At the RPBE//rev-vdW-DF2 level, CCHCHCHC(C)CHC(a) → CCHC(C)CHCCHC(a) + H(a) on the Ru(10-11) facet shows a forward barrier E_a,fwd, referenced to the adsorbed reactant of 0.92 eV.

According to optB88-vdW//rev-vdW-DF2, the reaction Rh(acac)3* → Rh(CH3C(O)CHC(CH2)O)(acac)2* + H* on Rh(111) precovered with 0.6 acac per nm² (1.57 nm² cell, acac: acetylacetonate) (remark: the same calculation in rev-vdW-DF2 missed its lab check on clean surfaces' barriers) has a forward barrier E_a,fwd, referenced to the adsorbed reactant of 0.48 eV and a transition-state destabilisation relative to the clean surface, both energies referenced to the gas (positive = less stable) of -0.16 eV.

According to r2SCAN+rVV10//rev-vdW-DF2, CH2OH(a) → HCHO(a) + H(a) on the Ir(111) facet (remark: the same calculation in rev-vdW-DF2 missed its lab check) has a forward barrier E_a,fwd, referenced to the adsorbed reactant of 0.78 eV.

According to r2SCAN+rVV10//rev-vdW-DF2, CH3C* → CH3* + C* on Mo(321) (remark: the same calculation in rev-vdW-DF2 missed its lab check) has a forward barrier E_a,fwd, referenced to the adsorbed reactant of 1.18 eV.